Simulation summary

HSE06 run on CsIn2SbSe2 [P-4m2] finished: calculated least direct gap = 0.88 eV, calculated band gap with spin-orbit coupling = 0.70 eV
r²SCAN+rVV10 run on TlYZnS3 [Cmcm] finished: calculated least direct gap = 2.71 eV
r2SCAN run on Tl2HfO3 [P21/m] finished: calculated least direct gap = 2.22 eV
HSE06 run on (H3O)SbTe3O12 [R3m] finished: calculated least direct gap = 2.86 eV, calculated band gap with spin-orbit coupling = 2.57 eV
HSE06 run on KSbO2 [C2/c] finished: calculated least direct gap = 2.82 eV, calculated band gap with spin-orbit coupling = 2.83 eV
HSE06 run on Rb2GeBr4 [Pnma] finished: calculated least direct gap = 4.29 eV, calculated band gap with spin-orbit coupling = 4.22 eV
HSE06 run on K2BiNbO6 [Pmc21] finished: calculated least direct gap = 0.91 eV, calculated band gap with spin-orbit coupling = 0.94 eV
HSE06 run on Fe3Se7 [C2/c] finished: calculated least direct gap = 1.04 eV
HSE06 run on Cu2Ga2GeSiS8 [C2] finished: calculated least direct gap = 2.97 eV, calculated band gap with spin-orbit coupling = 2.96 eV, density = 3.67 g/cm³, energy above competing phases = 26 meV/atom
HSE06 run on CsRbSn2P2 [P21/m] finished: calculated least direct gap = 0.85 eV, calculated band gap with spin-orbit coupling = 0.72 eV
HSE06 run on BaSr5O6 [C2/m] finished: calculated least direct gap = 4.44 eV, calculated band gap with spin-orbit coupling = 4.41 eV
r2SCAN run on Ba2(SO4)2·H2O [P31] finished: calculated least direct gap = 6.25 eV
r2SCAN run on CsBa2AgHg2Te2Se2F2 [Cm] finished: calculated least direct gap = 1.56 eV
HSE06 run on 3R-MoS2 [R3m] finished: calculated least direct gap = 2.14 eV, calculated band gap with spin-orbit coupling = 1.41 eV
HSE06 run on calcium titanate (CaTiO3) [R3c] finished: calculated least direct gap = 4.48 eV [experimental value: CaTiO3 (orthorhombic perovskite, Pnma): smallest direct gap = 3.5 eV (Gamma-Gamma, approximate)]
HSE06 run on perovskite gadolinium scandate finished: calculated least direct gap = 6.19 eV, calculated band gap with spin-orbit coupling = 6.16 eV
HSE06 run on Gd12Ga6Al10Hf3O48 [R-3] finished: calculated least direct gap = 5.15 eV
HSEsol run on Tl2TiO3 [P-1] finished: calculated least direct gap = 2.28 eV, calculated band gap with spin-orbit coupling = 2.13 eV, density = 7.45 g/cm³, energy above competing phases = 31 meV/atom
r2SCAN run on Mg6BeB14O26F4 [F23] finished: calculated least direct gap = 5.58 eV
HSE06 run on Sc2Al2Si11C11O6 [P3m1] finished: calculated least direct gap = 2.93 eV
HSE06 run on CaMg2As2 [P-3m1] finished: calculated least direct gap = 2.42 eV
r2SCAN run on CsRbY2Ti3O10 [P-1] finished: calculated least direct gap = 2.59 eV
HSE06+D3 run on (NO2)PF6 [Cmmm] finished: calculated least direct gap = 5.60 eV, density = 2.55 g/cm³, energy above competing phases = 7 meV/atom
HSE06 run on Cu7HfGeMo3O20 [P1] finished: calculated least direct gap = 2.77 eV, density = 4.75 g/cm³